ZrS2Br2 (space group P-1), sheet, 2 layers | r2SCAN+D3(BJ)-ATM | cleavage energy Ecl: 0.19 J m-2
Zn3In2Ge3N8 (space group Cmm2), neutral N vacancy (next to 3 Ge and 1 In), 32-atom cell | r²SCAN | mean radial displacement of the defect's first coordination shell (positive outward): -0.049 angstrom | maximum change in position of a host atom: 0.499 angstrom
ScPt9Sn2 (space group P4/mmm), In substituting for Sn, 1 in 4 | r²SCAN | D(E) averaged from about 0.4 eV below to about 0.4 eV above EF: 0.502 states/eV per atom
IrPt (space group No. 129) | r²SCAN | lattice parameter along the a axis: 2.742 angstrom | lattice parameter c: 7.854 angstrom | volumetric mass density: 21.78 g cm⁻³ | mean nearest-neighbour (NN) spacing: 2.696 angstrom | minimum atomic pair distance r_min: 2.651 angstrom
Ruddlesden-Popper Ba2O4Zr (space group No. 139), (100)-oriented surface, 8.3 Å slab | HSE | mean nearest-neighbour (NN) spacing: 2.216 angstrom | slab thickness between the outermost nuclei: 6.612 angstrom | minimum atomic pair distance r_min: 1.982 angstrom
AsAuSr (space group No. 194), Ge at the As position (GeAs), 1 of 8 replaced | PET-OMat-S (machine-learned potential) | substitution energy E_sub: 0.78 eV
Co2FeAl (space group I4/mmm) | MACE-MPA-0 (machine-learned potential) | bulk modulus K: 218 GPa
chalcopyrite ZnSnAs2 (space group I-42d), S substituting for As, 1 in 16 | r²SCAN | calculated max. energy gap near EF: 0.229 eV | calculated energy separation between the highest filled and lowest empty states: 0.000 eV [measured: undoped ZnSnAs2 (I-42d): band gap 0.7 eV]
Mg5O6Zn (space group No. 146), Ag at the Mg position (AgMg) (site 3 of 3), 1 of 20 replaced | r²SCAN | lattice parameter along the a axis: 5.733 angstrom | lattice parameter c: 15.06 angstrom | mean dopant–neighbour distance over the 4 closest atoms: 2.205 angstrom | relative variation of the volume per atom: 0.922 %
perovskite NaO3Os | HSE (remark: doubtful: it includes the strain energy of another functional's geometry) | formation energy per atom: -1.10 eV/atom
Pt3Se7TeTi (space group No. 8) | r2SCAN+rVV10 | formation energy per atom: -0.59 eV/atom
Au8Mg2Pd (space group No. 12), (110)-oriented surface, 11.6 Å slab | GGA-PBEsol | work function Φ: 4.49 eV
Al2PSb (space group No. 26), (110)-oriented surface, 10.6 Å slab | HSE | conduction band minimum below the vacuum level: 3.67 eV
AgAu3Sn (space group C2/c), (110) surface, 9.1 Å film | OFR2 | work function Φ: 4.57 eV
K2Pt (space group No. 225), (110)-oriented surface, 10.6 Å slab | HSE | mean nearest-neighbour (NN) spacing: 3.232 angstrom | slab thickness between the outermost nuclei: 8.018 angstrom | minimum atomic pair distance r_min: 3.216 angstrom
Hf6N7Ti (space group No. 148), neutral Ti-on-Hf antisite (TiHf), 28-atom cell, μi = μi(pure element) | DFT-LDA (remark: doubtful: it includes the strain energy of another functional's geometry) | defect formation energy: 0.34 eV